DFT results

Task: estimate the r2SCAN ΔSCF result for an O atom (neighbours Zn at 1.89 Å (which has 4 O), Zn at 1.97 Å (5 O), In at 2.09 Å (6 O)) in amorphous InGaZnO<sub>4</sub> generated with a cooling rate of 270 K/ps (defect-free, melt-quenched sample 2) (remark: not checked against measurements; a learned potential made the glass).
Answer: core-level O 1s binding-energy shift (relative to its element's mean in the defect-free film) -0.69 eV